## NaCuTeSe3 (space group P21/m)
r2SCAN+rVV10 results
Cu quadrupolar coupling constant CQ (absolute value): 12.0 MHz
Cu NQR frequency ν_NQR (highest line): 6.42 MHz
principal EFG component Vzz at the Te site: -7.11 ×10²¹ V/m²
asymmetry parameter of the electric field gradient at Te: 0.47

## cadmium metavanadate (space group C2/m)
DFT (r2SCAN) results
conduction-band effective mass: 4.60 m0

## C6H16N2O10Te2V2 (space group P-1)
r2SCAN+rVV10 shifted to the HSE06 gap results
direct-transition absorption onset at α = 1 × 10⁴ cm⁻¹: 4.24 eV
theoretical excess of the optical onset over the energy gap: 0.00 eV
direct-transition absorption onset at α = 10 × 10⁴ cm⁻¹: 4.65 eV
coefficient of direct absorption for 589 nm light: 0.00 per μm
limiting efficiency of a 0.5-micrometre-thick solar cell based on the direct absorption spectrum: 0.0 %

## C12H13N5O2S (space group P-1)
r2SCAN+rVV10 results
conduction-band effective mass: 11.00 m0

## SnBr4·5H2O (space group C2/c)
r2SCAN+rVV10 results
number of 1s electrons per hydrogen atom in filled states: 0.4
centroid of the occupied H 1s PDOS (E_VBM = 0): -7.21 eV
number of 4p electrons per bromine atom in filled states: 5.4
centroid of the occupied Br 4p PDOS (E_VBM = 0): -0.98 eV

## Ca2Au3Ga4Sn (space group P-4m2)
DFT (r2SCAN) results
number of 5d electrons per gold atom in filled states: 9.6
Au 5d-band center vs. EF (occupied states): -5.24 eV
number of 4s electrons per gallium atom in filled states: 1.3
Ga 4s-band center vs. EF (occupied states): -6.46 eV
number of 4p electrons per gallium atom in filled states: 2.5
Ga 4p-band center vs. EF (occupied states): -3.25 eV

## TlBiMn2O6 (space group R3)
r2SCAN+U results
magnetization: 0.78 T

## Rh2Pt5 (space group C2/m)
DFT (r2SCAN) results
number of 4d electrons per rhodium atom in filled states: 8.2
Rh 4d-band center vs. EF (occupied states): -2.78 eV
number of 5d electrons per platinum atom in filled states: 8.9
Pt 5d-band center vs. EF (occupied states): -3.56 eV

## V2NiAl (space group P4/mmm)
DFT (r2SCAN) results
Ni quadrupolar coupling constant CQ (absolute value): 12.5 MHz
Ni NQR frequency ν_NQR (highest line): 6.23 MHz
principal EFG component Vzz at the Al site: -1.72 ×10²¹ V/m²
asymmetry parameter of the electric field gradient at Al: 0.00
Al quadrupolar coupling constant CQ (absolute value): 6.11 MHz
Al NQR frequency ν_NQR (highest line): 1.83 MHz

## Cs6GaSb3 (space group P2_1/m)
r2SCAN+rVV10 results
Ga–Sb nearest-neighbor distance: 2.61 Å
Cs–Cs nearest-neighbor distance: 3.77 Å
Cs–Sb nearest-neighbor distance: 3.78 Å

## Ca2AgZn4Ge3 (space group P-4m2)
DFT (r2SCAN) results
mean Bader atomic volume of calcium: 14.4 Å3
mean Bader atomic volume of silver: 21.8 Å3
mean Bader atomic volume of zinc: 16.6 Å3
mean Bader atomic volume of germanium: 24.4 Å3

## La2CoSnO6 (space group P2_1/c)
r2SCAN+U results
distance to the convex hull: 0.0 meV atom⁻¹
crystal density: 6.97 g cm⁻³
DFT+SOC formation energy: -2.792 eV/atom

## CaIn5 (space group Immm)
DFT (r2SCAN) results
In–In nearest-neighbor distance: 3.01 Å
Ca–In nearest-neighbor distance: 3.28 Å

## Ba2Ga2Ge (space group C2/m)
DFT (r2SCAN) results
DOS at EF: 0.43 per eV per atom

## LuGaO3 (space group P6_3/mmc)
DFT (r2SCAN) results
bulk modulus B: 192 GPa

## MgPd5Se (space group P4/mmm)
DFT (r2SCAN) results
unscreened plasma energy of the conduction electrons: 3.32 eV
smallest eigenvalue of the unscreened plasma frequency tensor: 3.04 eV
plasmonic FOM (−Re ε/Im ε) at 633 nm: 0.53
solar-weighted absorptance of an optically thick sample: 37 %
T_vis of a 10 nm film: 25 %
bandwidth of hyperbolic dispersion: 0.00 eV